Zn on the Ga site next to In on the Ga site (ZnGa–InGa) in beta-gallium oxide (charge -1, on the Ga site with 6 O at 1.94 to 2.07 Å, atom: O with 2 Ga at 1.84 to 2.01 Å, 1 In at 2.12 Å and 1 Zn at 2.21 Å, 2.1 Å from the defect) was studied in PBEsol ΔSCF on r2SCAN geometries (remark: such values missed their lab check), where its ΔE$_B$(O 1s) relative to the same site in the perfect lattice equals -0.76 eV and its ΔE$_B$(O 1s) relative to the perfect-crystal O site average equals -0.65 eV.
Within r2SCAN, a Ga atom (bonded to 4 O; 3.14 Å from the defect) at an O vacancy (charge +2; the missing O was bonded to 1 Ga and 2 Zn; nearest metals Zn at 2.0 Å, Zn at 2.7 Å, Ga at 2.7 Å, Zn at 2.8 Å and Zn at 3.0 Å) in amorphous Ga-Zn oxide (Ga:Zn = 1:5) (remark: not checked against measurements; a learned potential made the glass; includes a lasting rearrangement of the glass; without the cell's charged background, about 0.2 eV higher per unit of positive charge; with the core hole its sign may differ) is found to have an initial-state Ga 1s binding energy relative to the average for gallium in the defect-free film of -0.26 eV and a Ga 1s BE shift (initial state only, same atom, defective minus pristine) of 0.30 eV.
an extra H atom placed interstitially in amorphous In-Ga-Sn-Zn oxide with In:Ga:Sn:Zn = 2:1:1:2 (realization no. 5 of the 145-atom cell, electron chemical potential at the CBM, atomic reference ½H$_2$) was studied in DD-PBE0 (remark: a learned potential made the glass; the activation energy is too high, to judge by measurements on In-Ga-Zn oxides), where its E$_{form}$,min + E$_{mig}$ (long-range), charge +1 equals 0.35 eV.
Within HSE06 on r2SCAN geometries, an O atom (bonded to 1 Ga and 3 Zn; to 1 Ga and 2 Zn without the defect; 3.47 Å from the defect) at interstitial H (charge -1; as a hydroxyl; nearest metals Ga at 2.4 Å, Ga at 2.5 Å, Zn at 2.8 Å, Ga at 2.8 Å and Zn at 3.3 Å) in non-crystalline Ga-Zn oxide of metal composition Ga:Zn = 1:2 (remark: such values missed their lab check; a learned potential made the glass; it may ionize in a larger cell; metals trap two of the electrons, and in HSE06 such forms are almost never as stable as charge +1; includes a lasting rearrangement of the glass) is found to have an oxygen-17 quadrupolar coupling C_Q of -2.15 MHz.
A Cl atom (in Cl2P; bonded to P, and to Hf of the surface; one of 2 alike) of reacted PCl3 (split into Cl2P (on Hf and O) and Cl (on Hf)) on bare monoclinic HfO2(-111) (coverage 0.76 per nm²) was studied in HSE06 ΔSCF on r2SCAN+rVV10 geometries (remark: its lab check passed, but had no case like this; other products may be lower), where its BE(Cl 2p3/2) relative to E$_{vac}$ of the surface prior to adsorption (single-line experimental calibration) equals 204.95 eV.
The band of the rock of NH2 bonded to Si (the higher in wavenumber of 2 such; one mode per cell) at the reacting site after the step N-H* + Hf(NMe2)4 → N-Hf(NMe2)3* + HNMe2 on amorphous Si$_3$N$_4$ at surface coverages of 4.3 nm⁻² for NH$_2$ and 4.3 nm⁻² for NH (1.2 nm² surface cell) was studied in PBEsol (remark: not checked against measurements; one small patch, and a learned potential made the glass; the product may have lower forms; rough, from few k-points), where its integrated IR absorption intensity per cell, summed over both in-plane polarisations equals 110 km/mol.
An In atom (bonded to 6 O at 2.12 to 2.32 Å) in amorphous In-Zn oxide (In:Zn = 5:1) (defect-free, quenched sample 4) was studied in LAK on r2SCAN geometries (remark: such values missed their lab check, which had only other elements; a learned potential made the glass), where its C_Q(¹¹⁵In) equals 189 MHz.
Randomly distributed Sn_Si substitutional defects in titanium disilicide (TiSi$_2$) [No. 70] (18% of Si sites, equivalent to 11.9 per 100 total lattice sites) was studied in PBEsol, where its g(E$_F$), electronic density of states per atom at the Fermi level equals 0.40 states/(eV atom).
Within PBEsol ΔSCF on HSE06 geometries, a Zn atom (bonded to 4 O at 1.96 to 2.13 Å; 4.1 Å from the defect's centre; 1.3 Å into the amorphous Al2O3 from the interface) at C on O's site with added H (charge +7; 2.8 Å into the amorphous InGaZn4O7 from the interface) in a stack of bilayer of a-Al$_2$O$_3$ on top of a-InGaZn$_4$O$_7$ (remark: atoms' shifts narrowly missed their lab check; one small model of the interface; includes a wider rearrangement of the stack; an unsure alignment; atoms move off their sites; includes this model's interface dipole) is found to have a Zn 2p core-electron binding energy shift (ΔCEBE), zeroed at the interior average of the amorphous InGaZn$_4$O$_7$ film without the defect of 1.83 eV, a Zn 2p core-level shift in the initial-state approximation, relative to the average for atoms inside the amorphous InGaZn$_4$O$_7$ in the absence of the defect of 1.38 eV and a ΔBE(Zn 2p), final-state component, w.r.t. avg. BE inside defect-free a-InGaZn$_4$O$_7$ of 0.45 eV.
Within r2SCAN, an O atom (bonded to 1 In and 2 Ga; 3.09 Å from the defect) at an O vacancy holding one H (charge +1; as H on metal; the missing O was bonded to 3 Ga; nearest metals Ga at 1.7 Å, Ga at 2.0 Å, Ga at 2.3 Å, Ga at 3.3 Å and In at 3.5 Å) in non-crystalline In-Ga oxide of metal composition In:Ga = 1:1 (remark: such values missed their lab check; a learned potential made the glass) is found to have an oxygen-17 quadrupolar coupling C_Q of 5.30 MHz and an electric-field-gradient (EFG) asymmetry η of 0.62.
Within B3LYP-D4/C-PCM with no outer waters, [Sc(C$_4$H$_5$O$_6$)(H$_2$O)$_6$]²⁺ in aqueous solution (dodecahedral, singlet, ligand bound by 1 alcohol OH and 1 carboxyl O, protonated at alcohol O, carboxyl O and coordinated alcohol O; ligand, in any protonation state: L-tartrate) is found to have a highest harmonic frequency of 3833 cm^-1.
Within r2SCAN ΔSCF, a Ga atom (with a share of the trapped electrons; neighbours O at 1.88, 1.89 and 1.89 Å; nearest metal In at 2.75 Å; 1.5 Å from the defect) at an O vacancy (charge 0; the missing O was bonded to 2 In and 1 Ga; nearest metals Ga at 1.5 Å, In at 1.6 Å, In at 2.3 Å, In at 3.2 Å and In at 3.5 Å) in amorphous In-Ga-Zn oxide (In:Ga:Zn = 10:1:1) (remark: not checked against measurements; a learned potential made the glass) is found to have an E$_B$(Ga 2p) − ⟨E$_B$(Ga 2p, defect-free film)⟩ of 0.05 eV.
Within HSE06, near-interface P vacancy in a pseudomorphic In$_{0.5}$Ga$_{0.5}$P/GaAs(001) heterostructure (depth in In$_{0.5}$Ga$_{0.5}$P = 6.3 Å relative to interface 1, first-shell neighbours 2×Ga, 2×In) (remark: one site in one model; a metastable level; this method missed its lab check) is found to have an E$_T$,vert(+1→0) − E$_V$(GaAs) of 1.31 eV, an ionic relaxation energy in charge state 0 after a vertical transition from charge state +1 of 0.47 eV, an E$_T$,vert(0→+1) − E$_V$(GaAs) of 0.44 eV, an ionic relaxation energy in charge state +1 after a vertical transition from charge state 0 of 0.40 eV and a total mass-weighted displacement, +1/0 of 5.2 amu^½ Å.
Within HISS, a near-interface Ge vacancy in pseudomorphic Ge on Si(001) (0.7 Å into the Ge from interface 1, at a site bonded to 2 Ge + 2 Si, Fermi level at the VBM of Ge, against Ge) (remark: one site in one model; not checked against measurements) is found to have a formation energy for a defect charge of 0 of 3.37 eV, a formation energy for a defect charge of -1 of 3.54 eV and a formation energy for a defect charge of -2 of 3.97 eV.
the gas-phase oxidative addition WCp2 + H2 → WH2Cp2 was studied in transition-state theory with Eckart tunneling on r2SCAN-D4//ωB97X-D3(BJ) (remark: the same calculation in ωB97M-V missed its lab check on rates; spin-contaminated; needs a change of spin, so may be far slower; another path, which needs no crossing of spins, may set the rate; may be far slower at low pressure; strong spin-orbit coupling is left out), where its log10(k$_∞$/cm³ molecule⁻¹ s⁻¹) at 100 °C on the singlet surface equals -17.0, its log10(k$_∞$/cm³ molecule⁻¹ s⁻¹) at 200 °C on the singlet surface equals -15.7, its log10(k$_∞$/cm³ molecule⁻¹ s⁻¹) at 300 °C on the singlet surface equals -14.7 and its log10(k$_∞$/cm³ molecule⁻¹ s⁻¹) at 400 °C on the singlet surface equals -14.1.
the gas-phase dissociative electron attachment e⁻ + Co(CO)2(NO)(NCMe) → Co(CO)(NO)(NCMe)⁻ (rearranged) + CO (NCMe: acetonitrile) was studied in B2GP-PLYP-D3(BJ)//ωB97X-D3(BJ) (remark: not checked against measurements; the double hybrid and the other functionals disagree), where its thermodynamic threshold (T = 0 K) equals 1.29 eV.
Vanadium (V, which isn't a vacancy) on Zr's site in monoclinic ZrO2 [P21/c] (charge 0, spin 1/2, about C1 symmetry, nucleus: V with 6 O at 1.76 to 2.35 Å, part of the defect and with the most spin) was studied in r2SCAN on HSE06 geometries (remark: transition-metal guests' couplings missed their lab check; the orbital term is left out, and may be large), where its isotropic hyperfine constant a$_{iso}$ of vanadium-51 equals -97.5 MHz and its axial anisotropy (A$_∥$ − A$_{iso}$)/2 of the ⁵¹V hyperfine tensor equals -99.8 MHz.
Within r2SCAN, a Ga atom (bonded to 4 O; 3.44 Å from the defect) at an O vacancy holding two H (charge +2; as one H on metal and a hydroxyl; the missing O was bonded to 2 Ga and 2 Zn; nearest metals Zn at 1.5 Å, Ga at 1.9 Å, Zn at 2.2 Å, Ga at 2.3 Å and Ga at 3.3 Å) in amorphous In-Ga-Zn oxide (In:Ga:Zn = 1:3:2) (remark: not checked against measurements; a learned potential made the glass; without the cell's charged background, about 0.2 eV higher per unit of positive charge; with the core hole its sign may differ) is found to have an initial-state Ga 1s binding energy relative to the average for gallium in the defect-free film of -0.34 eV and a Ga 1s BE shift (initial state only, same atom, defective minus pristine) of -0.27 eV.
W on Si's site near the interface of SiO2 on Si(001) (model 3) (1.4 Å from interface 2 in a-SiO$_2$, coordinated by 4 O) was studied in HSE06 (remark: one site in one model), where its net spin magnetic moment in charge state -1 equals 1 μ_B, its shortest bond distance from the W atom, to a neighbouring O, charge state -1 equals 1.706 Å, its IAO-based partial atomic charge on W at total charge -1 equals 1.48 e and its maximum on-site spin moment from Hirshfeld partitioning, on W, charge state -1 equals 0.74 μ_B.
oxygen diffusing along a symmetric Σ3 (111)[1-10] tilt boundary in FCC iridium was studied in PBEsol (remark: the same calculation in r2SCAN missed its lab check), where its ΔE$_{seg}$ (reference: most stable solute site in bulk Ir, negative = segregation favored) equals -0.16 eV.
Within r2SCAN with HSE06 band edges, Pb on Al's site in InAl3As4 [P-43m] (an ordered alloy) (remark: this method missed its lab check on levels) is found to have a ZPL (h⁺ capture at q = 0) of 1.34 eV, a Franck-Condon shift d$_{FC}$ for capture of a hole by a center of charge 0 of 0.18 eV, a mean energy of the phonons coupled to hole capture by a centre of charge 0 of 27 meV, a S (Huang–Rhys, lower bound) for h⁺ capture at q = 0 of 6.6, a classical hole capture barrier from the configuration coordinate diagram (initial charge 0) of 1.89 eV and a spectral width of the emission at T = 300 K (h⁺ capture, initial q = 0) of 0.24 eV.
Y on the Al site next to Mg on the Al site (YAl–MgAl) in wurtzite aluminum nitride (charge +1, spin 1, about C1 symmetry, nucleus: Al with 4 N at 1.86 to 1.90 Å, 3.31 Å from the atom with the most spin) was studied in HSE06 (remark: the isotropic part lacks core polarization), where its ²⁷Al principal hyperfine constant A$_{ii}$ (smallest in magnitude) equals -13.7 MHz, its aluminum-27 A-tensor principal value ranked second by magnitude equals -14.9 MHz and its aluminum-27 A-tensor principal value with the largest magnitude equals -15.4 MHz.
Within LAK on r2SCAN geometries, cubic BN (F-43m) with Mg on 1.56% of the B sites (1.3×10²¹ cm⁻³) (periodic array of neutral dopants, at the undoped r2SCAN lattice, no spin-orbit coupling) (remark: not checked against measurements; its carriers are neither clearly free nor bound; the valence band edge is ill-defined) is found to have a calculated mean energy of the minority-spin in-gap impurity band above the valence band maximum of 0.18 eV, a calculated offset from the valence band maximum to the lower edge of the minority-spin in-gap dopant band of 0.10 eV, a calculated energy above E$_v$ of the top of the minority-spin impurity band in the band gap of 0.29 eV, a degree of filling of the minority-spin dopant band in the forbidden gap of 51 %, a Mg contribution to the minority-spin impurity band in the band gap of 4 % and a weight on the first coordination shell of Mg of the minority-spin impurity band (IB) within the bandgap of 39 %.
Within a mean-field microkinetic model on r2SCAN+rVV10//rev-vdW-DF2 (worse than guessing on published processes), thermal ALD of ruthenium on Ru(10-11) with RuCp(CO)2Et as the precursor and H$_2$O as the co-reactant (doses: 10 Pa for 2 s then 100 Pa for 10 s, with 5 s purges) (remark: this model missed its lab check; the model has no sink for the precursor's carbon, so any that stays limits growth; no sign that the precursor is stable) is found to have an upper bound of the ALD temperature window, 50–400 °C scan of 400 °C.